Relaxed structures from a DFT study of interstitial O near the interface of amorphous HfO2 on amorphous InGaZnO4

They can include metastable forms and reference structures, such as a clean host or a free molecule. Learned potentials proposed many of the starting structures, and made any amorphous part.

A periodic cell (Ga20Hf40In20O161Zn20, charge -2), relaxed in r2SCAN:
261
Lattice="11 0 0 0 11 0 0 0 26.3517" pbc="T T T"
O 7.915 1.137 0.025
Zn 6.981 5.185 0.086
O 5.943 8.592 0.106
In 1.589 9.319 0.231
O 5.065 0.194 0.532
O 4.298 5.788 0.484
O 8.308 6.722 0.479
Ga 0.875 4.305 0.689
O 3.329 8.299 0.685
In 9.604 2.126 0.929
Zn 5.149 2.101 1.038
O 10.522 5.595 0.971
O 0.032 8.013 1.098
O 7.72 9.819 1.424
Zn 7.029 7.712 1.614
In 4.744 9.592 1.797
In 1.877 1.024 1.933
O 0.696 10.31 1.89
Zn 7.226 0.579 2.026
O 0.687 2.796 1.954
O 1.86 5.296 2.046
O 7.003 5.366 2.048
In 9.686 9.481 2
Ga 8.87 5.676 2.174
O 3.601 2.175 2.267
In 3.597 6.603 2.3
Ga 0.574 6.713 2.372
O 6.505 2.319 2.462
O 9.189 3.723 2.57
O 9.202 0.897 2.712
O 8.69 7.634 2.73
O 5.336 7.786 2.782
O 3.152 10.437 2.899
Zn 2.856 3.756 3
Zn 6.096 4.091 3.091
O 1.888 7.798 3.098
O 5.847 10.779 3.405
O 4.413 4.844 3.571
Ga 1.528 9.586 3.614
Zn 4.264 0.925 3.712
In 0.023 3.915 3.739
O 10.422 5.965 3.66
Zn 8.153 2.495 3.774
O 1.213 0.692 4.124
O 10.448 9.359 4.059
In 10.192 0.453 4.629
O 1.879 3.999 4.688
In 5.848 7.165 4.719
In 9.162 7.635 4.718
O 7.693 6.046 4.769
Ga 6.824 10.381 4.881
O 3.702 6.87 4.957
O 6.793 3.276 5.051
O 10.148 2.703 5.191
O 7.265 8.675 5.177
O 8.168 0.664 5.275
O 3.753 1.764 5.383
O 2.06 9.457 5.467
In 3.575 4.842 5.59
Ga 7.226 4.796 5.988
In 2.03 0.684 6.08
Zn 5.438 2.182 6.066
Ga 3.021 8.047 6.144
O 5.95 0.137 6.349
O 5.576 5.557 6.382
O 10.977 10.811 6.542
O 9.938 7.605 6.635
O 4.74 8.505 6.781
Zn 0.434 8.875 6.804
Ga 10.64 3.119 6.917
Ga 7.746 1.013 7.095
O 1.85 7.476 7.435
O 0.047 4.821 7.474
O 8.321 4.92 7.476
Ga 4.865 10.183 7.49
O 1.006 1.999 7.601
O 3.221 4.495 7.616
O 6.473 2.286 7.716
Ga 9.728 6.137 7.665
Zn 5.575 6.987 7.709
O 3.135 10.787 7.721
O 9.207 2.211 7.766
Zn 1.719 5.66 8.119
O 8.458 10.664 8.137
In 10.413 0.468 8.462
O 7.22 7.281 8.682
O 0.593 9.591 8.872
In 7.817 3.476 8.956
Zn 2.043 2.345 9.142
O 5.746 10.439 9.063
In 7.56 9.205 9.248
Ga 4.212 4.56 9.25
O 4.523 6.467 9.251
Ga 2.38 10.034 9.259
Zn 5.511 1.417 9.433
O 10.265 6.725 9.384
O 3.95 2.697 9.551
O 6.1 4.487 10
O 3.646 8.937 9.998
O 2.411 5.431 10.113
Ga 10.897 8.39 10.106
O 2.163 0.506 10.289
O 7.189 1.962 10.29
O 10.101 0.991 10.438
In 6.333 6.598 10.544
Ga 3.167 7.169 10.53
O 9.066 3.99 10.581
O 9.262 9.088 10.624
Ga 9.654 5.714 10.809
O 1.341 2.794 10.926
O 1.411 7.935 11.072
O 6.484 8.772 11.072
Ga 4.935 9.865 11.095
O 5.075 0.696 11.314
In 8.317 0.62 11.357
Zn 0.671 0.626 11.561
In 3.397 1.856 11.564
Ga 1.727 4.437 11.628
O 8.185 6.445 11.617
Zn 6.733 3.287 11.714
O 0.043 5.25 11.899
O 4.549 6.765 11.87
O 3.506 3.93 12.126
In 9.899 3.199 12.394
O 0.283 9.952 12.534
In 8.582 8.455 12.568
O 4.244 9.434 12.776
O 7.961 2.149 12.876
Ga 4.464 5.245 12.876
Ga 1.079 8.337 12.956
O 7.993 10.486 13.013
O 6.167 4.51 13.085
O 10.823 1.558 13.189
O 2.664 1.016 13.313
O 10.406 7.498 13.334
O 2.04 6.702 13.428
Zn 5.526 8.27 13.486
O 1.215 3.923 13.572
Zn 7.749 5.76 13.626
O 7.212 7.607 13.829
O 9.432 4.595 13.907
Zn 10.356 10.722 13.971
Hf 0.251 5.728 14.097
Zn 3.303 10.328 14.162
Hf 1.471 2.14 14.461
Hf 7.436 0.944 14.608
O 4.276 5.531 14.704
O 1.856 8.864 14.719
O 5.668 2.242 15.043
Hf 3 7.145 15.261
O 4.714 8.234 15.317
O 9.011 10.874 15.346
Hf 5.665 4.22 15.396
O 0.704 0.323 15.495
O 7.365 5.126 15.503
O 8.453 2.333 15.694
O 6.112 10.815 15.717
O 2.916 2.649 15.835
O 1.665 5.661 15.809
O 0.11 2.8 15.888
O 10.22 6.021 15.855
Hf 9.203 4.268 16.09
O 3.357 10.751 16.054
Hf 4.548 1.264 16.522
Hf 10.026 1.168 16.551
Hf 1.297 9.736 16.72
Hf 5.857 9.022 16.789
O 7.521 8.004 16.922
O 2.401 7.859 17.119
O 10.801 8.249 17.119
O 5.444 4.248 17.331
Hf 0.598 6.4 17.43
Hf 1.781 3.36 17.473
O 10.889 4.336 17.609
O 8.303 4.669 17.79
O 10.488 10.609 17.768
O 5.096 7.385 17.894
O 5.857 1.448 18.029
Hf 9.035 8.741 18.134
Hf 6.752 6.099 18.228
O 9.325 1.961 18.281
O 3.482 2.288 18.263
O 2.241 10.254 18.343
O 2.106 5.161 18.532
O 5.087 9.901 18.507
O 7.937 10.387 18.507
O 1.033 1.942 18.575
Hf 3.532 8.478 19.008
Hf 5.237 3.184 19.183
Hf 9.785 3.759 19.23
O 8.101 7.216 19.244
O 10.542 6.122 19.288
Hf 9.676 0.387 19.63
Hf 2.56 0.839 19.676
O 5.732 5.293 19.695
O 1.626 7.759 19.658
Hf 6.314 0.233 19.752
O 9.991 9.111 19.901
O 6.839 2.449 20.18
O 8.365 4.717 20.214
O 4.556 1.24 20.358
Hf 1.367 5.769 20.374
O 0.521 0.209 20.591
O 0.418 3.999 20.586
O 4.224 7.546 20.627
O 2.992 9.918 20.6
O 9.62 2.241 20.783
O 4.151 3.78 20.81
O 8.116 0.133 20.897
Hf 9.24 6.458 20.908
Hf 0.761 9.129 21.038
O 2.278 1.992 21.363
O 6.003 9.846 21.388
Hf 4.644 5.66 21.587
O 0.124 6.984 21.726
Hf 0.383 2.242 21.848
Hf 7.716 3.469 21.766
O 8.056 7.715 21.916
O 2.514 5.879 21.986
O 6.579 5.21 22.248
Hf 4.155 9.217 22.247
Hf 4.148 2.311 22.344
Hf 7.941 9.715 22.343
O 9.282 4.944 22.362
O 10.139 9.526 22.484
O 2.072 8.645 22.56
O 4.092 0.203 22.826
O 6.172 2.49 22.856
O 4.978 7.337 23.046
O 4.177 4.291 23.256
O 0.592 0.795 23.403
O 8.692 2.703 23.415
O 0.484 3.362 23.481
Hf 7.012 6.792 23.488
Hf 1.482 6.939 23.481
O 8.488 10.929 23.949
O 7.021 8.8 24.015
O 3.214 2.045 24.253
Hf 9.687 4.391 24.264
Hf 10.393 10.356 24.328
O 8.691 6.288 24.431
O 3.911 9.273 24.486
O 6.095 0.411 24.64
Hf 7.156 2.196 24.709
O 0.143 5.927 24.654
O 2.945 6.358 24.696
O 0.612 8.6 24.835
Hf 4.101 0.238 24.897
Hf 1.178 2.014 24.966
O 5.883 5.951 25.003
Hf 3.982 4.435 25.229
Hf 4.508 7.492 25.404
O 8.116 3.85 25.578
O 9.241 9.179 25.707
Hf 7.314 10.059 25.685
O 5.467 3.09 25.752
Hf 9.957 7.198 25.816
O 10.785 0.724 25.883
O 10.703 3.293 25.879
O 2.26 3.661 25.993
O 2.348 0.367 26.13

A periodic cell (Ga20Hf40In20O161Zn20), relaxed in r2SCAN:
261
Lattice="11 0 0 0 11 0 0 0 26.3517" pbc="T T T"
O 7.843 0.976 0.06
O 6.026 8.411 0.122
In 1.744 9.345 0.24
O 4.371 5.728 0.432
O 5.146 0.089 0.469
O 3.433 8.262 0.689
In 9.497 2.182 0.848
Ga 0.959 4.323 0.775
Zn 5.248 2.016 1.006
O 10.581 5.657 1.048
O 0.236 8.04 1.129
Zn 6.984 7.476 1.586
O 7.612 9.744 1.559
O 7.175 5.392 1.714
In 4.86 9.561 1.83
In 9.705 9.619 1.844
In 1.913 1.058 1.935
O 0.763 10.338 1.856
O 0.812 2.856 2.033
Zn 7.274 0.583 2.069
O 1.93 5.336 2.072
O 3.696 2.147 2.234
Ga 9.007 5.507 2.239
In 3.655 6.598 2.244
O 8.817 7.431 2.243
O 6.666 2.425 2.335
Ga 0.651 6.743 2.449
O 9.268 0.868 2.625
O 9.262 3.67 2.628
O 5.378 7.741 2.794
O 3.216 10.429 2.85
Zn 2.98 3.752 2.967
Zn 6.207 4.192 2.951
O 1.966 7.819 3.137
O 5.861 10.86 3.406
O 4.532 4.877 3.513
Ga 1.615 9.609 3.574
Zn 4.242 0.913 3.738
O 10.468 5.95 3.696
Zn 8.177 2.457 3.83
In 0.128 3.876 3.811
O 10.324 9.315 3.911
O 1.24 0.63 4.109
O 7.679 6.005 4.536
In 9.15 7.61 4.505
In 10.206 0.396 4.589
O 2.007 3.971 4.657
In 5.808 7.195 4.767
Ga 6.86 10.386 4.846
O 6.796 3.284 5.017
O 3.687 6.835 4.957
O 7.317 8.659 4.985
O 8.184 0.694 5.224
O 10.198 2.655 5.195
O 3.758 1.719 5.41
O 2.055 9.437 5.443
In 3.659 4.827 5.583
Ga 7.281 4.823 5.891
In 2.025 0.637 6.098
Zn 5.448 2.176 6.055
Ga 3.003 8.023 6.133
O 5.994 0.094 6.333
O 5.655 5.61 6.335
O 9.923 7.543 6.479
O 10.962 10.763 6.5
O 4.765 8.481 6.72
Zn 0.396 8.818 6.77
Ga 10.642 3.074 6.94
Ga 7.746 0.993 7.082
O 0.081 4.785 7.437
O 8.349 4.91 7.394
O 1.833 7.448 7.416
Ga 4.882 10.156 7.472
O 1.004 1.942 7.613
O 3.285 4.509 7.603
Ga 9.772 6.12 7.585
O 6.472 2.268 7.696
Zn 5.556 6.973 7.738
O 3.145 10.733 7.709
O 9.198 2.185 7.763
Zn 1.746 5.627 8.106
O 8.459 10.613 8.075
In 10.403 0.411 8.443
O 7.2 7.28 8.692
O 0.593 9.553 8.838
In 7.806 3.48 8.92
O 5.744 10.424 9.052
Zn 2.026 2.292 9.17
Ga 4.203 4.541 9.279
O 4.513 6.45 9.272
O 10.259 6.692 9.332
In 7.56 9.203 9.259
Ga 2.375 10.007 9.256
Zn 5.502 1.405 9.439
O 3.938 2.682 9.561
O 6.1 4.483 10.019
O 3.64 8.911 9.998
O 2.398 5.407 10.125
Ga 10.895 8.352 10.074
O 2.154 0.478 10.289
O 7.179 1.969 10.269
O 10.097 0.946 10.411
Ga 3.15 7.152 10.547
O 9.018 3.981 10.587
In 6.331 6.603 10.559
O 9.27 9.05 10.605
Ga 9.629 5.705 10.778
O 1.344 2.767 10.954
O 1.388 7.912 11.078
O 6.485 8.781 11.093
Ga 4.918 9.856 11.094
O 5.067 0.682 11.314
In 8.311 0.657 11.353
Zn 0.649 0.618 11.563
In 3.391 1.843 11.579
O 8.181 6.443 11.622
Zn 6.76 3.348 11.696
Ga 1.7 4.421 11.65
O 10.99 5.225 11.914
O 4.543 6.756 11.89
O 3.491 3.921 12.153
In 9.857 3.239 12.448
In 8.568 8.45 12.549
O 0.274 9.955 12.561
O 4.215 9.423 12.768
O 7.921 2.174 12.88
Ga 4.464 5.231 12.888
Ga 1.045 8.329 12.964
O 8.071 10.509 13.02
O 6.192 4.538 13.147
O 10.764 1.559 13.194
O 2.632 1.014 13.325
O 1.999 6.689 13.446
O 10.378 7.49 13.371
Zn 5.497 8.243 13.459
O 1.159 3.918 13.591
Zn 7.759 5.8 13.725
O 7.2 7.626 13.84
Zn 10.253 10.72 13.942
O 9.371 4.604 13.994
Hf 0.206 5.726 14.134
Zn 3.275 10.32 14.148
Hf 1.418 2.122 14.461
Hf 7.412 0.975 14.612
O 4.249 5.515 14.717
O 1.84 8.857 14.734
O 5.643 2.258 15.044
Hf 2.977 7.131 15.261
O 4.692 8.219 15.298
Hf 5.668 4.235 15.383
O 8.958 10.886 15.383
O 0.66 0.321 15.514
O 8.415 2.363 15.713
O 7.33 5.22 15.708
O 6.082 10.836 15.707
O 2.864 2.621 15.838
O 1.631 5.655 15.829
O 0.076 2.802 15.924
O 10.181 6.014 15.922
O 3.346 10.735 16.052
Hf 9.18 4.265 16.213
Hf 4.513 1.273 16.508
Hf 9.992 1.16 16.566
Hf 5.821 9.044 16.748
Hf 1.295 9.736 16.701
O 7.505 8.066 16.9
O 2.39 7.852 17.13
O 10.796 8.263 17.121
O 5.352 4.253 17.309
Hf 0.591 6.414 17.448
Hf 1.751 3.351 17.475
O 10.871 4.334 17.66
O 10.463 10.603 17.818
O 5.075 7.402 17.879
O 5.842 1.469 18.023
O 8.294 4.605 17.986
Hf 6.727 6.101 18.107
Hf 9.024 8.757 18.114
O 9.319 1.995 18.287
O 3.455 2.269 18.252
O 2.237 10.258 18.338
O 5.087 9.915 18.503
O 7.95 10.404 18.549
O 1.016 1.964 18.64
O 2.097 5.144 18.555
Hf 3.526 8.493 18.989
Hf 5.202 3.214 19.136
O 8.102 7.173 19.161
Hf 9.81 3.795 19.32
O 10.567 6.118 19.314
Hf 9.647 0.441 19.621
Hf 6.286 0.24 19.726
Hf 2.548 0.837 19.662
O 5.809 5.282 19.651
O 1.638 7.768 19.674
O 9.951 8.88 19.974
O 6.833 2.537 20.155
O 4.551 1.271 20.36
Hf 1.357 5.76 20.376
O 0.486 0.156 20.598
O 8.667 4.808 20.614
O 4.236 7.58 20.627
O 2.979 9.92 20.601
O 9.694 2.201 20.746
O 0.429 4.016 20.723
O 4.122 3.818 20.764
O 8.081 0.197 20.9
Hf 9.243 6.745 20.884
Hf 0.777 9.117 21.027
O 2.261 1.971 21.372
O 5.956 9.923 21.405
Hf 4.611 5.701 21.539
Hf 7.492 3.564 21.738
O 0.131 7.01 21.755
O 7.862 7.86 21.806
Hf 0.376 2.21 21.867
O 2.516 5.928 21.988
O 6.449 5.221 22.219
Hf 4.155 9.229 22.241
Hf 4.113 2.322 22.314
Hf 7.885 9.81 22.367
O 2.055 8.684 22.586
O 10.047 9.552 22.565
O 4.018 0.211 22.832
O 6.147 2.415 22.876
O 8.834 5.67 23.028
O 5.036 7.375 23.062
O 8.704 2.89 23.217
O 4.135 4.279 23.194
O 0.625 0.807 23.452
O 0.417 3.383 23.515
Hf 7.1 6.795 23.455
Hf 1.506 6.966 23.465
O 8.516 0.149 23.976
O 7.125 8.86 24.039
O 3.268 2.111 24.286
Hf 9.702 4.352 24.333
Hf 10.398 10.421 24.37
Hf 7.333 1.92 24.542
O 3.921 9.249 24.518
O 6.097 0.294 24.571
O 0.057 6.042 24.599
O 2.94 6.325 24.696
Hf 4.107 0.225 24.87
O 5.926 5.839 24.899
O 0.62 8.626 24.89
Hf 1.207 2.076 25.011
Hf 4.01 4.349 25.166
O 8.271 7.123 25.215
Hf 4.559 7.404 25.355
O 8.289 3.419 25.648
O 8.653 5.8 25.724
O 5.572 3.085 25.751
Hf 7.261 10.003 25.799
O 10.762 0.864 25.892
Hf 10.197 7.28 25.936
O 9.344 9.359 25.936
O 10.79 3.408 25.959
O 2.308 3.66 26.033
O 2.361 0.405 26.109
Zn 6.821 4.695 26.281

A periodic cell (Ga20Hf40In20O161Zn20, charge +1, net moment 1 μB), relaxed in r2SCAN:
261
Lattice="11 0 0 0 11 0 0 0 26.3517" pbc="T T T"
O 7.769 1.058 0.116
O 6.034 8.411 0.156
In 1.663 9.308 0.254
O 5.186 0.081 0.44
O 4.389 5.733 0.433
O 3.409 8.284 0.653
In 9.513 2.221 0.847
Ga 0.918 4.334 0.751
Zn 5.228 2.042 0.959
O 10.4 5.593 0.995
O 0.131 7.993 1.153
Zn 6.99 7.543 1.633
O 7.574 9.786 1.584
O 7.196 5.458 1.708
In 4.815 9.57 1.802
In 1.89 1.061 1.891
O 0.774 10.308 1.911
Zn 7.247 0.627 2.039
O 0.747 2.849 1.994
O 1.854 5.39 2.011
In 9.703 9.587 2.015
O 3.669 2.174 2.174
In 3.647 6.615 2.199
O 6.627 2.437 2.333
Ga 8.984 5.543 2.344
O 8.754 7.503 2.408
Ga 0.647 6.793 2.499
O 9.226 0.86 2.639
O 9.218 3.679 2.677
O 5.349 7.775 2.805
Zn 2.978 3.786 2.916
Zn 6.212 4.225 2.93
O 3.245 10.486 2.86
O 1.99 7.862 3.117
O 5.894 10.926 3.37
O 4.524 4.897 3.474
Ga 1.674 9.654 3.6
Zn 4.256 0.987 3.709
O 10.461 5.962 3.692
In 0.111 3.86 3.803
Zn 8.172 2.453 3.878
O 10.303 9.326 4.027
O 1.24 0.653 4.117
O 7.668 5.996 4.535
In 10.213 0.419 4.643
O 2.001 4.005 4.587
In 9.104 7.63 4.605
In 5.766 7.201 4.776
Ga 6.841 10.409 4.845
O 6.765 3.295 5.002
O 3.652 6.821 4.961
O 7.263 8.676 5.006
O 8.174 0.705 5.239
O 10.193 2.657 5.21
O 3.749 1.781 5.382
O 2.091 9.461 5.449
In 3.644 4.811 5.576
Ga 7.263 4.82 5.897
In 2.041 0.657 6.11
Zn 5.435 2.181 6.073
Ga 2.993 8.018 6.143
O 5.957 0.107 6.318
O 5.639 5.612 6.325
O 9.903 7.553 6.535
O 10.984 10.769 6.527
O 4.758 8.468 6.721
Zn 0.39 8.827 6.808
Ga 10.631 3.081 6.962
Ga 7.741 0.99 7.101
O 0.07 4.795 7.436
O 8.339 4.896 7.393
O 1.814 7.454 7.416
Ga 4.879 10.145 7.473
O 1.006 1.959 7.61
O 3.273 4.51 7.596
Ga 9.75 6.115 7.623
O 6.468 2.265 7.698
Zn 5.557 6.965 7.746
O 3.149 10.744 7.717
O 9.194 2.18 7.775
Zn 1.736 5.631 8.117
O 8.464 10.599 8.065
In 10.401 0.413 8.464
O 7.21 7.262 8.687
In 7.797 3.479 8.935
O 0.59 9.552 8.853
O 5.758 10.42 9.04
Zn 2.02 2.292 9.175
Ga 4.195 4.535 9.28
O 4.513 6.443 9.273
In 7.568 9.188 9.256
Ga 2.374 10.007 9.261
Zn 5.496 1.398 9.44
O 10.26 6.689 9.353
O 3.935 2.674 9.551
O 6.096 4.474 10.016
O 3.643 8.907 9.988
O 2.397 5.403 10.117
Ga 10.895 8.352 10.094
O 2.144 0.475 10.29
O 7.171 1.957 10.273
O 10.088 0.95 10.425
Ga 3.152 7.147 10.55
O 9.024 3.976 10.583
In 6.332 6.591 10.562
O 9.265 9.051 10.61
Ga 9.631 5.699 10.796
O 1.341 2.763 10.954
O 1.398 7.912 11.08
O 6.482 8.767 11.082
Ga 4.922 9.84 11.084
O 5.057 0.668 11.3
In 8.302 0.64 11.362
Zn 0.646 0.603 11.572
In 3.384 1.837 11.578
Ga 1.705 4.415 11.649
O 8.179 6.437 11.628
Zn 6.751 3.329 11.707
O -0.001 5.213 11.913
O 4.543 6.755 11.892
O 3.501 3.918 12.131
In 9.862 3.217 12.434
In 8.577 8.444 12.562
O 0.261 9.937 12.557
O 4.233 9.427 12.77
O 7.923 2.16 12.882
Ga 4.463 5.225 12.887
Ga 1.049 8.319 12.966
O 8.05 10.495 13.026
O 6.186 4.526 13.141
O 10.77 1.546 13.197
O 2.635 0.997 13.32
O 2.008 6.678 13.439
O 10.383 7.475 13.358
Zn 5.506 8.24 13.46
O 1.178 3.906 13.586
Zn 7.757 5.785 13.71
O 7.203 7.617 13.843
O 9.382 4.587 13.977
Zn 10.269 10.709 13.957
Hf 0.215 5.711 14.122
Zn 3.274 10.308 14.15
Hf 1.424 2.111 14.458
Hf 7.417 0.96 14.617
O 4.25 5.501 14.716
O 1.845 8.846 14.726
O 5.65 2.247 15.05
Hf 2.982 7.117 15.257
O 4.701 8.204 15.292
Hf 5.667 4.223 15.389
O 8.964 10.872 15.388
O 0.663 0.303 15.513
O 8.426 2.348 15.715
O 7.338 5.196 15.671
O 6.084 10.82 15.71
O 2.876 2.607 15.833
O 1.637 5.641 15.821
O 0.089 2.783 15.924
O 10.187 6.009 15.902
O 3.346 10.715 16.053
Hf 9.181 4.258 16.183
Hf 4.516 1.252 16.503
Hf 9.997 1.148 16.573
Hf 5.828 9.027 16.748
Hf 1.297 9.723 16.7
O 7.508 8.045 16.913
O 2.392 7.842 17.122
O 10.794 8.252 17.117
O 5.373 4.265 17.324
Hf 0.587 6.403 17.429
Hf 1.754 3.342 17.462
O 10.873 4.33 17.641
O 10.463 10.593 17.825
O 5.075 7.388 17.882
O 5.838 1.455 18.019
O 8.298 4.607 17.954
Hf 6.738 6.096 18.131
Hf 9.031 8.748 18.122
O 3.459 2.266 18.249
O 9.319 1.974 18.299
O 2.237 10.246 18.34
O 2.106 5.132 18.539
O 5.089 9.903 18.503
O 1.018 1.967 18.643
O 7.949 10.395 18.559
Hf 3.535 8.481 18.981
Hf 5.2 3.202 19.131
O 8.105 7.176 19.186
Hf 9.809 3.781 19.289
O 10.58 6.112 19.31
Hf 9.633 0.414 19.639
Hf 6.288 0.233 19.725
Hf 2.549 0.83 19.654
O 5.837 5.277 19.687
O 1.655 7.755 19.667
O 9.973 8.902 19.967
O 6.827 2.484 20.138
Hf 1.377 5.749 20.349
O 4.544 1.254 20.356
O 8.626 4.781 20.539
O 0.485 0.17 20.603
O 4.247 7.578 20.631
O 2.966 9.902 20.604
O 0.421 4.013 20.701
O 9.649 2.206 20.765
O 4.156 3.814 20.778
O 8.074 0.16 20.927
Hf 9.258 6.704 20.894
Hf 0.796 9.11 21.009
O 2.266 1.986 21.352
O 5.951 9.904 21.416
Hf 4.673 5.71 21.568
Hf 7.522 3.517 21.695
O 0.164 7.024 21.737
Hf 0.376 2.214 21.819
O 7.898 7.832 21.86
O 2.542 5.91 21.969
Hf 4.17 9.2 22.226
Hf 4.105 2.323 22.299
O 6.519 5.192 22.275
Hf 7.847 9.775 22.4
O 2.05 8.689 22.614
O 10.028 9.576 22.554
O 3.993 0.206 22.818
O 8.977 5.668 22.846
O 6.136 2.41 22.855
O 5.048 7.327 23.055
O 4.15 4.284 23.206
O 8.651 2.896 23.263
O 0.638 0.81 23.426
Hf 1.543 6.936 23.413
O 0.373 3.368 23.478
Hf 7.241 6.707 23.527
O 8.474 0.07 24.058
O 7.055 8.767 24.068
O 3.247 2.11 24.276
Hf 9.672 4.387 24.306
Hf 10.436 10.463 24.305
O 6.069 0.322 24.54
O 3.959 9.246 24.481
Hf 7.234 2.011 24.572
O 0.153 5.936 24.574
O 2.962 6.344 24.7
Hf 4.067 0.223 24.838
O 5.912 5.842 24.892
O 0.502 8.627 24.923
Hf 1.198 2.134 24.972
Hf 4.023 4.372 25.172
O 8.525 6.188 25.255
Hf 4.588 7.428 25.298
O 5.584 3.069 25.693
O 8.269 3.525 25.664
O 8.874 8.675 25.824
Hf 7.199 10.054 25.768
O 10.774 0.963 25.876
O 10.777 3.456 25.912
Hf 10.222 7.087 25.892
O 2.306 3.677 26.035
O 2.345 0.358 26.106
Zn 6.949 4.876 26.233
O 9.53 9.937 26.212
